DFT results

Q: What does optB86b-vdW on r²SCAN geometries give for solute Ru atoms in nickel monoaluminide (space group Pm3̄m) (rich limits from the elemental reference phases or the onset of spontaneous vacancy formation, neglecting secondary compound phases) (remark: the same calculation in r2SCAN missed its lab check)?
A: The Q (V_Ni mechanism, equilibrium, Ni-rich, from the most stable site) is 4.32 eV and the activation energy for Ni-vacancy-mediated diffusion at equilibrium under Al-rich conditions, referenced to the most stable site is 3.26 eV.